Simulation summary

Crystal, Space group, Case, Method, Remark, Result
MnRu2Al3, P4/mmm, on the lattice of MnFe2Al3, DFT (PBEsol), -, mean distance to the nearest neighbour 2.480 Å; mean distance from the Ru site to its 8 nearest neighbours 2.491 Å
Sc2InGaN4, Amm2, -, HSE06 hybrid DFT, -, lattice constant a 3.412 Å; lattice constant b 6.844 Å; lattice constant c 9.550 Å; density 4.921 g/cm³; mean distance to the nearest neighbour 2.034 Å
Na2MgH4, I4/mmm, -, rMS-RPBEl, -, theoretical band gap 4.0 eV
MoNb2WSe8, Pmm2, -, GFN1-xTB (tight binding), without LO-TO splitting, highest zone-center phonon frequency 280 cm⁻¹
Na2K2ZnBi2, R-3m, -, PBE0, -, theoretical smallest direct gap 1.454 eV
BaSr3Zr4O12, P-42m, +1% biaxial strain in the (001) plane, GLLB-SC, -, theoretical band gap 6.5 eV
HfTaSe4, P-3m1, -, r²SCAN+rVV10+SOC, -, density of states within about 0.4 eV of the Fermi level 0.339 states/eV per atom
Pt3Ag5, Cmmm, +4.5% shear strain between [100] and [010], PET-MAD-S 1.6 (machine-learned potential), -, energy relative to the unstrained cell 6.054 meV/atom; shear stress 2.694 GPa